{"compound": "O(2×1)/Mo(110) with threefold-hollow adsorption at θ_O = 0.5", "system": "surface Mo atom (bonded to 2 O and 10 Mo, and to O of the adsorbate; 1.1 Å below the adsorbate-free surface's top heavy atom) beside the adsorbed product of the step MeOH → OMe* + H* (MeOH dissociates at a bond to H), coverage 0.89 per nm²", "method": "r²SCAN+rVV10", "remark": "the product may have lower forms", "shortest Mo–O bond length [Å]": 2.04, "longest Mo–O bond [Å]": 2.07, "smallest bond length d(Mo–Mo) [Å]": 2.68, "largest bond length d(Mo–Mo) [Å]": 3.16, "Mo(surface)-O(adsorbate) bond distance [Å]": 2.19}
{"compound": "Al₃Os₂", "space_group": "I4/mmm, no. 139", "system": "stoichiometric crystal", "method": "RPBE + transition-state theory with r²SCAN vibrations", "remark": "the same calculation in r2SCAN missed its lab check on diffusion in compounds; a lower path may exist; uses lower magnetic states in which it wasn't relaxed", "activation energy for net-transport (non-tracer) diffusion of Os in the basal plane at 300 °C [eV]": 3.87, "log10[D_Os (cm² s⁻¹)] for net mass transport, not tracer diffusion, at 100 °C, ⊥ c": -55.0, "log10[D_Os (cm² s⁻¹)] for net mass transport, not tracer diffusion, at 300 °C, ⊥ c": -36.7, "log10[D_Os (cm² s⁻¹)] for net mass transport, not tracer diffusion, at 400 °C, ⊥ c": -31.7}
{"compound": "a 4-atom Ni cluster on monolayer WSe2", "system": "lowest form found, unreacted with the surface", "method": "HSE06+D3(BJ)//r²SCAN+rVV10", "remark": "the same calculation in r2SCAN+rVV10 missed its lab check; rests on an intact structure that is metastable against reacting with the surface", "average adatom–adatom binding energy per atom of the cluster, isolated-adatom reference (positive = attractive) [eV]": 0.17, "mean adsorption energy per atom relative to free atoms (positive = exothermic) [eV]": 2.09, "fragmentation energy into adsorbed clusters of 2 and 2 atoms [eV]": 1.12}
{"compound": "orthorhombic (Pca2_1) Hf₀.₅Zr₀.₅O₂(001) ferroelectric capacitor with W(110) electrodes at zero bias", "system": "8 cation planes thick, ordered alloy, bcc W strained to fit the film, abrupt single-domain model, polarization counted from cubic fluorite, with 1/2 O removed and 1/2 F added for each outermost cation at its top interface, at the bottom electrode", "method": "LDA on r²SCAN+rVV10 geometries", "remark": "the same calculation in r2SCAN+rVV10 missed its lab check; includes any change in the interface's bonding", "change in the interfacial barrier EC − EF on ferroelectric switching (P away from minus toward the electrode) [eV]": -0.21}
{"compound": "helium–xenon neutral-atom pair in isolation", "system": "lowest electronic state found, positive if the Xe end is positive", "method": "scalar-relativistic r²SCAN", "dipole moment μ at an interatomic distance of 1.4 Å [D]": -2.36, "dipole moment μ at an interatomic distance of 1.5 Å [D]": -1.98, "dipole moment μ at an interatomic distance of 1.6 Å [D]": -1.65, "dipole moment μ at an interatomic distance of 1.8 Å [D]": -1.14, "dipole moment μ at an interatomic distance of 2 Å [D]": -0.79, "dipole moment μ at an interatomic distance of 2.2 Å [D]": -0.54}
{"compound": "previously adsorbate-free (110) face of rutile-structure TiO₂ in which 2 bromine atoms take the place of each of 3.5 oxygen atoms per nm²", "system": "1.15 nm² cell", "method": "r²SCAN+rVV10", "remark": "sensitive to the slab's thickness", "mean net atomic charge (Bader) of added Br with 2 Ti neighbours [e]": -0.49, "mean length of the Br-Ti bonds formed by added Br with Ti coordination number 2 [Å]": 2.562}
{"compound": "amorphous multicomponent oxide with In, Ga and Zn cations in a mole ratio of 2:1:1", "system": "In atom (neighbours O at 2.05, 2.11, 2.16, 2.17 and 2.18 Å; nearest metal Zn at 3.06 Å; 2.52 Å from the defect) at interstitial H (charge +1; as a hydroxyl; nearest metals In at 2.5 Å, Ga at 2.7 Å, In at 2.7 Å, In at 2.8 Å and In at 3.1 Å)", "method": "HSE06 on r²SCAN geometries", "remark": "such values missed their lab check, which had only other elements; a learned potential made the glass; the sign means little, as η is near 1", "¹¹⁵In NMR quadrupolar coupling parameter C_Q [MHz]": 318, "electric-field-gradient (EFG) asymmetry η": 0.90}
{"compound": "Si", "space_group": "Fd3̄m, no. 227", "system": "(100) cleavage through a layer of substitutional Bi on Si sites, 1.69 Bi per nm² or 1 per 4 primitive cells of the plane, neutral cell, cut between atomic planes 1.36 Å apart", "method": "r²SCAN", "traction at a rigid opening displacement of 0.25 Å [GPa]": 19.1, "traction at a rigid opening displacement of 0.45 Å [GPa]": 28.2, "traction at a rigid opening displacement of 0.54 Å [GPa]": 29.2, "traction at a rigid opening displacement of 0.65 Å [GPa]": 28.1, "traction at a rigid opening displacement of 0.9 Å [GPa]": 23.4, "traction at a rigid opening displacement of 1.4 Å [GPa]": 13.4}
{"compound": "4H-SiC", "space_group": "P63mc", "system": "vacancy of C next to a vacancy of Si, 4H polytype, charge +1, spin 3/2, on the hexagonal site of C and the hexagonal site of Si, about C3v symmetry, nucleus: Si with 4 C at 1.85 to 1.89 Å, 1.85 Å from the atom with the most spin, mean of 3 alike", "method": "HSE", "remark": "a state with opposed spins is lower; not HSE06's ground state; the isotropic part lacks core polarization", "Fermi-contact hyperfine coupling a for silicon-29 [MHz]": 10.5, "b(²⁹Si) (A∥ = a + 2b) [MHz]": 0.09}
{"compound": "amorphous Si₂N₂O surface terminated with 1.7 NH₂, 3.4 OH and 3.4 NH groups per nm²", "system": "reaction N-H* + Si3H8 → N-SiH(SiH3)2* + H2, 1.18 nm² cell, gas at 10 Pa", "method": "transition-state theory on r²SCAN+rVV10", "remark": "this method missed its lab check on sticking probabilities; its edge-sharing tetrahedra may be unusually reactive; one patch of a glass that a learned potential made; the slab has a lower form; with estimated vibrations", "log10 A (s⁻¹), reaction from the adsorbed state, 250 °C": 11.7, "log10 of the rate constant from the adsorbed state in s⁻¹ at 250 °C": -3.7}
{"compound": "amorphous Ga2O3", "system": "Ga atom (neighbours O at 1.82, 1.82, 1.89 and 1.92 Å; nearest metal Ga at 2.87 Å; 3.89 Å from the defect) at an O vacancy (charge +1; the missing O was bonded to 3 Ga; nearest metals Ga at 1.9 Å, Ga at 2.0 Å, Ga at 2.2 Å, Ga at 3.1 Å and Ga at 3.3 Å)", "method": "r²SCAN", "remark": "a learned potential made the glass; this form is never the stable one in HSE06", "s-like net spin within the atom's PAW radius [electrons]": 0.004, "p-orbital spin population in the atom's PAW sphere [electrons]": 0.003, "atomic d spin population ρd within the PAW radius [electrons]": 0.001}
{"compound": "a-HfO₂ (6.7 OH/nm²)", "system": "reaction OH* + BuPO3H2 → O2P(OH)Bu* + H2O (BuPO3H2 = butylphosphonic acid), 1.19 nm² cell", "method": "HSE06-D3(BJ)//r²SCAN+rVV10", "remark": "not checked against measurements; one patch of a glass that a learned potential made", "reaction energy to the adsorbed products, relative to the separated reactants [eV]": -2.23, "overall energy change of reaction from isolated reactants to isolated products [eV]": -1.78, "desorption energy of the gaseous by-product [eV]": 0.45}
{"compound": "rock-salt TiC", "space_group": "Fm-3m", "system": "W on Ti's site", "method": "GGA-PBEsol", "remark": "not checked against measurements", "change in defect formation energy at -1.5% volumetric strain under hydrostatic deformation [meV]": 4, "change in defect formation energy at +1.5% volumetric strain under hydrostatic deformation [meV]": 0, "strain-induced change in formation energy, (001) biaxial strain of -2% [meV]": 26, "strain-induced change in formation energy, (001) biaxial strain of +2% [meV]": 14, "ΔE^f (σ ∥ [100], ε = -1%) [meV]": 4, "ΔE^f (σ ∥ [100], ε = +1%) [meV]": 1}
{"compound": "the gas-phase reaction PH2(OSiMe3) → PH + SiMe3(OH)", "method": "PBE0-D3(BJ)", "remark": "not checked against measurements; the products need a change of spin", "ΔH‡_298K for a single step [kJ mol⁻¹]": 264.0, "molar entropy of activation for one step at 298 K and 1 bar [J/(mol K)]": 2}
{"compound": "F-covered Ru(0001) at a coverage of 23.8 F atoms/nm², starting from the clean surface", "system": "removal of one surface atom as RuF4(g), 0.76 nm² cell", "method": "r²SCAN+rVV10", "remark": "not checked against measurements; a rebuilt layer, which a real surface needn't reach; an upper bound", "E_removal (easiest site found, any ligands from the surface) [eV]": 2.07}
{"compound": "N on S's site beside N on S's site across the layer in free-standing monolayer 2H-WS2", "method": "HSE", "stable defect charge q (EF = midgap) [e]": 0.00, "most positive stable charge state [e]": 0.00, "lowest thermodynamically stable charge state [e]": -2}
{"compound": "bare Cu(111)", "system": "reaction Ru(tmm)(CO)3 → Ru(tmm)(CO)2* + CO* (Ru(tmm)(CO)3 = tricarbonyl(trimethylenemethane)ruthenium) at a full inhibitor layer of 1,3-dimethylimidazol-2-ylidene (bound by IMe → C5H7N2* + ½ H2; 3.4 per nm²), 1.48 nm² cell, gas at 10 Pa", "method": "transition-state theory on rev-vdW-DF2//r²SCAN+rVV10", "remark": "not checked against measurements; an unconfirmed saddle; with estimated vibrations", "log10 of the site-normalised net rate (s⁻¹) at 150 °C, parallel reactions not considered": -16.9, "log10 of the site-normalised net rate (s⁻¹) at 250 °C, parallel reactions not considered": -13.9, "log10 of the site-normalised net rate (s⁻¹) at 350 °C, parallel reactions not considered": -13.2}
{"compound": "MgCl₂(s)", "space_group": "R-3m", "system": "etch reaction MgCl2(s) + H(Me2amd)(g) → MgCl(Me2amd)(g) + HCl(g) (Me2amd = N,N'-dimethylacetamidinate)", "method": "rev-vdW-DF2//r²SCAN+rVV10", "remark": "only r2SCAN+rVV10 has a lab check's verdict", "overall reaction energy per removed atom [eV]": 2.51}
{"compound": "SiHCl₂* → SiHCl* + Cl* on Ni(111)", "method": "harmonic transition-state theory on r²SCAN+rVV10//rev-vdW-DF2", "remark": "the same calculation in rev-vdW-DF2 missed its lab check on barriers", "log10(kf/s⁻¹) at 200 °C": 12.1, "log10(kf/s⁻¹) at 300 °C": 12.1, "log10(kf/s⁻¹) at 400 °C": 12.2, "log10 of the reverse rate constant in s⁻¹ at 300 °C, per site at unit coverages": 7.0}
{"compound": "the reaction WO(OH)Cl2* → WOCl2* + OH* on W(110)", "method": "RPBE//rev-vdW-DF2", "remark": "further bonds break past the saddle", "activation barrier relative to the adsorbed reactant [eV]": 0.95}
{"compound": "amorphous In-Ga-Zn oxide (In:Ga:Zn = 3:1:1)", "system": "Ga atom (bonded to 4 O; 3.44 Å from the defect) at an O vacancy (charge +2; the missing O was bonded to 2 In and 2 Zn; nearest metals Zn at 2.2 Å, In at 2.4 Å, In at 2.5 Å, Zn at 2.7 Å and Ga at 3.4 Å)", "method": "r²SCAN", "remark": "not checked against measurements; a learned potential made the glass; without the cell's charged background, about 0.2 eV higher per unit of positive charge; with the core hole its sign may differ", "ΔEB(Ga 1s, initial state) with respect to the pristine-film Ga average [eV]": -0.23, "change in the atom's initial-state Ga 1s binding energy on introducing the defect [eV]": -0.01}
{"compound": "amorphous In₂O₃ (a-In₂O₃)", "system": "In atom (bonded to 5 O; 2.68 Å from the defect) at interstitial H (charge -1; as a hydroxyl; nearest metals In at 2.7 Å, In at 2.8 Å, In at 2.9 Å, In at 3.0 Å and In at 3.1 Å)", "method": "HSE06 on r²SCAN geometries", "remark": "such values missed their lab check, which had only other elements; a learned potential made the glass; it may ionize in a larger cell; metals trap two of the electrons, and in HSE06 such forms are almost never as stable as charge +1", "¹¹⁵In NMR quadrupolar coupling parameter C_Q [MHz]": -287}
{"compound": "superlattice built from repeated rutile TiO₂/SiO₂ (001) bilayers", "system": "7 and 1 cation planes in turn, stress-free, space group C2/m, the ideal rutile cell's axes a ≤ b, single domain at 0 K and fixed strain", "method": "r²SCAN+rVV10 with PBEsol's Born charges and ε∞", "remark": "this method missed its lab check; undoped rutile TiO2 comes out much too soft", "cross-plane relative permittivity εr between applied fields of ±1 MV/cm": 125, "induced polarization P_ind (1 MV/cm, E ⊥ layers) [μC/cm²]": 11.02, "energy storage density (ESD) for a cross-plane field of 1 MV/cm [J/cm³]": 5.40}
{"compound": "non-crystalline ZrSiO₄", "system": "reaction Si-O + H2O → Si-OH + H-O of one molecule with one Si-O bond, at one 1.67 Å bond picked for a low transition state, with the attacked Si bonded to 4 O, and the leaving O to 1 Si and 2 Zr at angles of 98° and 105° to the bond", "method": "r²SCAN+rVV10", "remark": "barely checked against measurements; a learned potential made the glass; other bonds change too; probably about 0.2 eV too low, to judge by coupled cluster on molecules; the search is unsure in glasses with a metal; includes the molecule's move from another atom, where it may react more easily", "Ea (from the molecule's lowest state next to the bond) [eV]": 0.72}